DFT results

tetragonal lithium thallium chloride LiTlCl4 in I-4
functional: r²SCAN+rVV10, under hydrostatic pressure
bulk modulus under hydrostatic pressure: 13 GPa

monoclinic NaMgBO3 in C2/m
functional: r²SCAN+rVV10
net spin moment: 0.00 μ_B/atom

tetragonal niobium nickel boride Nb4NiB in P4/mcc
functional: r²SCAN+rVV10
theoretical density: 8.41 g/cc
energy above the lowest-energy combination of other phases: 55 meV/atom
crystal binding energy relative to isolated atoms: 6.72 eV per atom
total density of states (TDOS) at EF: 0.53 per eV per atom

K2NiP2 in Cmcm, gap: HSE06, wavelength: 589, thickness: 500
functional: r²SCAN+rVV10 with independent particles and HSE06's gap, where absorption reaches 1 per μm
remark: by direct transitions alone, 0.28 eV above the indirect gap
E(α = 1 μm⁻¹): 2.09 eV

orthorhombic Sr7Ge2Te2S7 in Pmn2_1
functional: HSE06 hybrid DFT
calculated direct gap Eg^dir: 1.22 eV

AgGaSe2 in P-4m2
functional: HSE06 hybrid DFT
calculated direct gap Eg^dir: 0.95 eV
observed: AgGaSe2 (chalcopyrite, I-42d): band gap 1.8 eV (298 K, direct)

HfZrTc4 in F-43m
functional: r2SCAN meta-GGA
mean atomic volume: 16.9 Å3/atom

cubic niobium lead antimonide Nb6PbSb in Pm-3
functional: linear response in PBEsol
EPC constant λ: 0.98